Calculated properties

Calculations on SnInRh [I4/mmm] with DFT (r2SCAN) yield a tin electric field gradient (V_zz) of -6.66 ×10²¹ V/m² and an asymmetry parameter of the electric field gradient at Sn of 0.00.
With DFT (r2SCAN), we obtain for Y2ScGe2 [P4/mbm] a germanium electric field gradient (V_zz) of 10.3 ×10²¹ V/m², an asymmetry parameter of the electric field gradient at Ge of 0.01, an absolute value of the nuclear quadrupole coupling constant of germanium of 49.0 MHz and a highest nuclear quadrupole resonance frequency of germanium of 8.16 MHz.
With DFT (r2SCAN), we obtain for Ti3TaC [C2/m] a tantalum electric field gradient (V_zz) of -11.8 ×10²¹ V/m², an asymmetry parameter of the electric field gradient at Ta of 0.77, an absolute value of the nuclear quadrupole coupling constant of tantalum of 902 MHz, a highest nuclear quadrupole resonance frequency of tantalum of 181 MHz, a carbon electric field gradient (V_zz) of -0.41 ×10²¹ V/m² and an asymmetry parameter of the electric field gradient at C of 0.73.
With r2SCAN+U, we obtain for PtFeO2 [R-3m] an iron electric field gradient (V_zz) of 2.16 ×10²¹ V/m², an asymmetry parameter of the electric field gradient at Fe of 0.06, an oxygen electric field gradient (V_zz) of 6.61 ×10²¹ V/m², an asymmetry parameter of the electric field gradient at O of 0.11, an absolute value of the nuclear quadrupole coupling constant of oxygen of 4.09 MHz and a highest nuclear quadrupole resonance frequency of oxygen of 1.23 MHz.
With r2SCAN+U, we obtain for PuLaK2O6 [Fm-3m] a potassium electric field gradient (V_zz) of 0.00 ×10²¹ V/m², a lanthanum electric field gradient (V_zz) of -0.044 ×10²¹ V/m², an asymmetry parameter of the electric field gradient at La of 0.00, an absolute value of the nuclear quadrupole coupling constant of lanthanum of 0.220 MHz, a highest nuclear quadrupole resonance frequency of lanthanum of 0.047 MHz and a plutonium electric field gradient (V_zz) of 0.00 ×10²¹ V/m².
Calculations on Al12Au7Ca2 [P-3] with DFT (r2SCAN) yield a calcium electric field gradient (V_zz) of -1.67 ×10²¹ V/m², an asymmetry parameter of the electric field gradient at Ca of 0.00, an absolute value of the nuclear quadrupole coupling constant of calcium of 1.65 MHz and a highest nuclear quadrupole resonance frequency of calcium of 0.353 MHz.
Calculations on Ag2GeTe3 [Cc] with r2SCAN+rVV10 yield a germanium electric field gradient (V_zz) of -5.70 ×10²¹ V/m², an asymmetry parameter of the electric field gradient at Ge of 0.88, an absolute value of the nuclear quadrupole coupling constant of germanium of 27.0 MHz and a highest nuclear quadrupole resonance frequency of germanium of 4.20 MHz.
Calculations on K2CdCrCl6 [P21/c] with r2SCAN+U+rVV10 yield a potassium electric field gradient (V_zz) of 0.50 ×10²¹ V/m², an asymmetry parameter of the electric field gradient at K of 0.75, an absolute value of the nuclear quadrupole coupling constant of potassium of 0.733 MHz, a highest nuclear quadrupole resonance frequency of potassium of 0.399 MHz, a cadmium electric field gradient (V_zz) of -11.3 ×10²¹ V/m² and an asymmetry parameter of the electric field gradient at Cd of 0.36.
With DFT (r2SCAN), we obtain for RhPTe [Pbca] a rhodium electric field gradient (V_zz) of -3.10 ×10²¹ V/m², an asymmetry parameter of the electric field gradient at Rh of 0.70, a phosphorus electric field gradient (V_zz) of 8.12 ×10²¹ V/m², an asymmetry parameter of the electric field gradient at P of 0.05, a tellurium electric field gradient (V_zz) of 21.7 ×10²¹ V/m² and an asymmetry parameter of the electric field gradient at Te of 0.37.
With DFT (r2SCAN), we obtain for SrPbCN2Cl2 [Cm] a carbon electric field gradient (V_zz) of -4.08 ×10²¹ V/m² and an asymmetry parameter of the electric field gradient at C of 0.02.
With DFT (r2SCAN), we obtain for ZnAu3Ti2 [P-3m1] a zinc electric field gradient (V_zz) of 0.59 ×10²¹ V/m², an asymmetry parameter of the electric field gradient at Zn of 0.00, an absolute value of the nuclear quadrupole coupling constant of zinc of 1.74 MHz and a highest nuclear quadrupole resonance frequency of zinc of 0.522 MHz.
With DFT (r2SCAN), we obtain for cubic V4GaSe8 a gallium electric field gradient (V_zz) of 0.00 ×10²¹ V/m², a vanadium electric field gradient (V_zz) of -0.41 ×10²¹ V/m², an asymmetry parameter of the electric field gradient at V of 0.00, an absolute value of the nuclear quadrupole coupling constant of vanadium of 0.521 MHz and a highest nuclear quadrupole resonance frequency of vanadium of 0.112 MHz.
Calculations on Ga2CoY5 [Pbam] with DFT (r2SCAN) yield a cobalt electric field gradient (V_zz) of 3.63 ×10²¹ V/m², an asymmetry parameter of the electric field gradient at Co of 0.75, an absolute value of the nuclear quadrupole coupling constant of cobalt of 36.9 MHz, a highest nuclear quadrupole resonance frequency of cobalt of 7.42 MHz, a gallium electric field gradient (V_zz) of 7.80 ×10²¹ V/m² and an asymmetry parameter of the electric field gradient at Ga of 0.00.
Calculations on Y4CSe3 [Cmmm] with DFT (r2SCAN) yield a carbon electric field gradient (V_zz) of -0.28 ×10²¹ V/m² and an asymmetry parameter of the electric field gradient at C of 0.34.
With DFT (r2SCAN), we obtain for In6Ca2BaO12 [P-6] a barium electric field gradient (V_zz) of 31.2 ×10²¹ V/m², an asymmetry parameter of the electric field gradient at Ba of 0.00, an absolute value of the nuclear quadrupole coupling constant of barium of 178 MHz and a highest nuclear quadrupole resonance frequency of barium of 89.1 MHz.
With DFT (r2SCAN), we obtain for RhK3O3 [P-1] a rhodium electric field gradient (V_zz) of -42.4 ×10²¹ V/m² and an asymmetry parameter of the electric field gradient at Rh of 0.15.